First-principles data

* Y2Ni4Ga3Si (P-4m2), neutral Ni-on-Ga antisite (Ni_Ga) (4-fold site), 30-atom host supercell, chemical potentials taken from the elemental phases: r2SCAN+rVV10 formation energy 1.0 eV